Calculated properties

Q: What does transition-state theory on r2SCAN+rVV10 give for the reaction Ru(dmbd)(CO)3 → Ru(dmbd)(CO)2* + CO (Ru(dmbd)(CO)3 = tricarbonyl(2,3-dimethylbutadiene)ruthenium) on amorphous SiO2 with a methylated surface, used as a model of SiOCH, having 2.8 Si-CH3 and 1.4 OH per square nanometer (1.45 nm² surface unit cell, gas-phase pressure of 10 Pa) (remark: not checked against measurements; one patch of a glass that a learned potential made; the slab may have a lower form)?
A: The E_a for desorption of the gaseous product (Arrhenius, 250 °C) is 0.30 eV, the log10 of the pre-exponential of the product desorption step in s⁻¹ at 250 °C is 15.4 and the log10 of the rate coefficient for desorption of the gaseous product in s⁻¹ at 250 °C is 12.5.